Simulation summary

We ran RPBE//rev-vdW-DF2 on the reaction MoO2F2(g) + (CH3)2NNH2(g) → Mo(s) + 2 HCN(g) + 2 H2O(g) + 2 HF(g) (remark: this method missed its lab check, putting depositions too far uphill) and found that its ΔE_rxn (electronic) is 3.21 eV, its Gibbs free energy of reaction at 200 °C and 1 bar partial pressure of each gas is 0.15 eV, its Gibbs free energy of reaction at 300 °C and 1 bar partial pressure of each gas is -0.44 eV and its Gibbs free energy of reaction at 400 °C and 1 bar partial pressure of each gas is -1.02 eV.
When the reaction Ru(CH2CHCHCH2)(CO)3(g) + 9/16 chd(g) → Ru(s) + 15/16 C6H6(g) + 13/16 CH2CHCHCH2(g) + 3/2 CO2(g) (chd: 1,3-cyclohexadiene) is calculated with RPBE//rev-vdW-DF2 (remark: this method missed its lab check, putting depositions too far uphill), the ΔE_rxn (electronic) is -1.16 eV, the Gibbs free energy of reaction at 200 °C and 1 bar partial pressure of each gas is -2.12 eV, the Gibbs free energy of reaction at 300 °C and 1 bar partial pressure of each gas is -2.31 eV and the Gibbs free energy of reaction at 400 °C and 1 bar partial pressure of each gas is -2.50 eV.